Computed values

Q: What does HSE06 ΔSCF on r²SCAN+rVV10 geometries give for a surface Mg atom (bonded to 5 O, and to O of the adsorbate; 0.1 Å above the adsorbate-free surface's top heavy atom) beside intact adsorbed iPrOH on bare MgO(100) (coverage 0.71 per nm²)?
A: The Mg 2p3/2 binding energy shift relative to the substrate peak is 0.59 eV.